Calculated properties

At the DFT-r2SCAN level, potassium in an interstitial position in MgZn3Se4 (P-43m, #215) (chemically ordered alloy) (remark: this charge state isn't settled) shows a potassium Bader net charge at a total defect charge of -1 of 0.74 e.
According to optB86b-vdW, a 0°-aligned GaSe bilayer with one layer shifting laterally from AbbA BccB to AbbA CaaC registry (+2% in-plane biaxial strain, sites labeled bottom to top, uppercase for anions and lowercase for cations) (remark: not checked against measurements; sensitive to the choice of valence shells) has a shear-type domain boundary energy (Frenkel-Kontorova) of 0.676 eV/nm, a tensile DW energy (FK model) of 1.063 eV/nm and a width of a tensile stacking boundary according to the Frenkel-Kontorova model of 6.15 nm.
At the binary-encounter-Bethe (BEB) theory on G0W0 levels//ωB97X-D3(BJ) level, gaseous HfCl(NH2)2 (name: diamidochlorohafnium) (remark: not checked against measurements) shows a total electron-impact ionization cross section at the peak of 14.5 Å² and an electron energy at the ionization cross section maximum of 68 eV.
According to DFT-r2SCAN, interstitial iron (Fe_i) diffusion in sinoite (disilicon dinitride oxide) (path: the lowest for long-range travel along one line, charge +2) (remark: not checked against measurements) has a migration barrier of 0.64 eV and a ΔVm (> 0 if the migration barrier rises under compression) of 10.5 Å3.
According to DFT-r2SCAN, Pca2₁ HfO2 with 6.25% Lu on cation sites, compensated by vacancies on 1.56% of O sites ((111) epitaxial film, biaxial strain of +2%, alloy modelled by one Hf30Lu2O63 SQS, spatially uniform switching where the spacer layers turn polar and the polar layers turn into spacers) (remark: not checked against measurements) has an energy difference between the reversed and initial states at fixed dopant positions of 5.3 meV per formula unit and a spontaneous polarisation along c, taken as half the switched charge of 41.3 μC/cm2.
At the rev-vdW-DF2//r2SCAN+rVV10 level, the reaction H2O(g) → O(surface) + H2(g) on diamond(100)-(2×1), with one H on each dimer atom, after adsorbing 1.0 O per nm² (A = 1.01 nm² per surface cell) (remark: r2SCAN+rVV10 missed its lab check on metals; a rebuilt layer, which a real surface needn't reach) shows an average ΔE of reaction over the coverage range from zero to the present coverage of 0.74 eV.
At the harmonic transition-state theory on rev-vdW-DF2 level, the surface dissociation step HCHO* + * → HCO* + H* on Si/Ti-terminated Ti5Si3(0001) (remark: this method missed its lab check on barriers; the program warned about an electronic state) shows a log10 of the forward rate coefficient in s⁻¹ at 200 °C of 6.0, a log10 of the forward rate coefficient in s⁻¹ at 300 °C of 7.2, a log10 of the forward rate coefficient in s⁻¹ at 400 °C of 8.1, a 300 °C reverse rate constant per site at unit coverages, log10(k/s⁻¹) of -4.0 and a log₁₀ of the surface reaction probability per collision from the gas phase at 300 °C of 0.0.
At the PBEsol ΔSCF on r2SCAN+rVV10 geometries level, a surface Zn atom (bonded to 4 O; 2.6 Å below the adsorbate-free surface's top heavy atom) beside intact adsorbed HF on amorphous InGaZnO4 with a surface OH density of 6.9 nm⁻² (adsorption density 0.86 nm⁻²) (remark: its lab check passed, but had no case like this; one small patch, and a learned potential made the glass; the surface is metastable, as it has a lower form; at best metastable, as a reacted form is lower; a bond of the surface opens) shows a binding energy offset of the zinc 2p3/2 photoemission peak from the substrate's own peak of 0.19 eV.